Crystal & Space group & System & Functional & Remark & Surface energy [J/m²] \\
\hline
Rb$_{2}$Te$_{5}$ (rubidium telluride) & C2/m & (001) face, 5.1 Å thick layer & vdW-DF2 & doubtful: it includes the strain energy of another functional's geometry & 0.2 \\
Ba4CuZn & P4/mmm & (101) surface, 11.5 Å film & r²SCAN & - & 0.4 \\
Pb4SnSe2Te3 & Cm & (010) surface, 6.7 Å film & r²SCAN & - & 0.4 \\
CaMg$_{3}$Cu$_{3}$ intermetallic & P6$_{3}$/m & (0001) face, 8.4 Å thick layer & HSE03 & doubtful: it includes the strain energy of another functional's geometry & 0.8 \\
ScNbCo2Sb2 & Pmn21 & (010) surface, 8.4 Å film & GGA-PBEsol & - & 2.1 \\
Rb$_{2}$RuI$_{6}$ (rubidium ruthenium iodide) & Fm-3m & (111) face, 12.7 Å thick layer & WC & doubtful: it includes the strain energy of another functional's geometry & 0.1 \\
ordered PbS$_{0.75}$Se$_{0.25}$ (100) & P2$_{1}$/m & 7.9 Å thick layer & DFT-LDA & doubtful: it includes the strain energy of another functional's geometry & 0.5 \\
Ba$_{2}$CaUO$_{6}$ (barium calcium uranium oxide) & P2$_{1}$/c & (010) face, 6.1 Å thick layer & HSE & - & 1.0 \\
Cs$_{4}$HgP$_{2}$ (cesium mercury phosphide) & R-3m & (11-20) face, 12.2 Å thick layer & SevenNet-l3i5 (machine-learned potential) & - & 0.1 \\
Sc$_{6}$In$_{2}$N (scandium indium nitride) & Fm-3m & (111) face, 15.4 Å thick layer & HISS & doubtful: it includes the strain energy of another functional's geometry & 1.2 \\
AuGaSe2 & I-42m & (101) surface, 15.4 Å film & WC & doubtful: it includes the strain energy of another functional's geometry & 0.3 \\
PtNiAl$_{3}$ intermetallic & P3m1 & (11-20) face, 4.1 Å thick layer & GGA-PBEsol & - & 1.7 \\
Cd$_{2}$ZnSe$_{3}$ (cadmium zinc selenide) & P31m & (10-10) face, 12.6 Å thick layer & r²SCAN & - & 0.3 \\
MnAuAg intermetallic & I4mm & (110) face, 11.8 Å thick layer & DFT-LDA & doubtful: it includes the strain energy of another functional's geometry & 1.7 \\
RhPdZnAl intermetallic & P4mm & (110) face, 10.7 Å thick layer & PET-MAD-S 1.6 (machine-learned potential) & - & 1.7 \\
Ca$_{3}$WN$_{3}$ (calcium tungsten nitride) & P6$_{3}$/m & (0001) face, 5.0 Å thick layer & N12 & doubtful: it includes the strain energy of another functional's geometry & 0.6 \\